Simulation summary

formula & space group & system & functional & remark & result \\
\hline
In₃BP₄ & P4̄3m & external pressure of 0.5 GPa & DFT (PBEsol) & doubtful & hole mass (harmonic mean over directions) 0.463 m_e \\
ferroelectric orthorhombic hafnium dioxide & - & +2% axial strain along [100] at fixed cross-section & DFT (PBEsol) & - & hole mass (harmonic mean over directions) 1.957 m_e; energy relative to the unstrained cell 5.241 meV/atom; uniaxial stress, positive in tension 7.284 GPa \\
Pb2ZrHfO6 & Cm & on the lattice of Pb2ZrTiO6 & vdW-DF2 & doubtful & hole mass (harmonic mean over directions) 0.585 m_e \\
Sn₃CdO₄ & P4mm & - & LAK & - & hole mass (harmonic mean over directions) 0.823 m_e \\
Mo₃WTe₈ & Imm2 & biaxial ε∥ = +2%, (010) plane & r²SCAN+rVV10 & - & hole mass (harmonic mean over directions) 1.148 m_e \\
Ga₂InScO₆ & Cm & biaxial ε∥ = +2%, (001) plane & DFT (PBEsol) & doubtful & hole mass (harmonic mean over directions) 2.519 m_e \\
VHf₂AlO₈ & I4̄ & - & DFT (PBEsol) & - & hole mass (harmonic mean over directions) 2.813 m_e \\
Ta3NbO10 & Pm & - & DFT (LDA) & - & hole mass (harmonic mean over directions) 1.985 m_e \\
HgCuLiI₄ & P222 & - & mBJ & - & hole mass (harmonic mean over directions) 1.803 m_e \\
ZnMgO₂ & P4̄m2 & biaxial ε∥ = +1.2%, (001) plane & optB88-vdW & - & hole mass (harmonic mean over directions) 0.793 m_e; energy relative to the unstrained cell 1.218 meV/atom; mean in-plane stress, positive in tension 1.099 GPa \\
cubic perovskite GeTiO₃ & - & - & mBJ & - & hole mass (harmonic mean over directions) 0.508 m_e \\
InAlPAs & Pm & on the lattice of InAlPSb & DFT (LDA) & - & hole mass (harmonic mean over directions) 0.084 m_e \\
HfPtS4 & P3m1 & on the lattice of HfSnS4 & r²SCAN+D3(BJ) & doubtful & hole mass (harmonic mean over directions) 1.625 m_e \\
BiNbLi₂O₆ & R3̄ & biaxial ε∥ = +1.5%, (0001) plane & SCAN & - & hole mass (harmonic mean over directions) 2.234 m_e \\
Ba₂AlTaO₆ (barium aluminum tantalate) & Fm3̄m & - & SCAN & - & hole mass (harmonic mean over directions) 1.151 m_e \\
Hf₂AlKO₆ & P4/mmm & - & DFT (r2SCAN) & doubtful & hole mass (harmonic mean over directions) 1.912 m_e \\